Calculated properties

gaseous Fe(iPr-fmd)3 (iPr-fmd: N,N'-diisopropylformamidinato) was studied in r2SCAN-D4//PBE0-D3(BJ) (remark: a ground state's spin is unsure), where its energy of the doublet relative to the sextet equals 16.4 kJ/mol and its energy of the quartet relative to the sextet equals 54.4 kJ/mol.
gaseous Fe(guan)3 (guan: N,N'-diisopropyl-2-dimethylamidoguanidinato) was studied in ωB97M-V//PBE0-D3(BJ) (remark: a ground state's spin is unsure), where its energy of the doublet relative to the sextet equals 35.8 kJ/mol and its energy of the quartet relative to the sextet equals 54.2 kJ/mol.